Computed values

With r2SCAN+rVV10, we obtain for cubic Cu3Au(100) grown on bcc Nb(100) a work of separation per unit area of 3.61 J/m2, a shortest interatomic distance across the interface of 2.55 Å and a contact potential Vc of 0.99 eV.